{"compound": "V₂ScYO₈", "space_group": "I4̄m2, #119", "method": "DFT (r2SCAN)", "hole mass (in the ab plane) [m_e]": 3.3, "hole mass (along c) [m_e]": 6.8}
{"compound": "Na2Sc2MoO6", "space_group": "C2/m", "method": "r2SCAN+U", "hole mass (at 18° from a) [m_e]": 1.8, "hole mass (along b) [m_e]": 3.6, "hole mass (at 18° from the normal to the ab plane) [m_e]": 4.4}
{"compound": "ThAg₂Na₂Se₄", "space_group": "C2/m, #12", "method": "r2SCAN+rVV10", "hole mass (along b) [m_e]": 0.29, "hole mass (at 17° from c) [m_e]": 2.2, "hole mass (at 17° from the normal to the bc plane) [m_e]": 4.2}
{"compound": "CsKNbSeS2", "space_group": "P-1", "method": "r2SCAN+rVV10", "hole mass (along a) [m_e]": 1.1, "hole mass (along [01−1]) [m_e]": 18}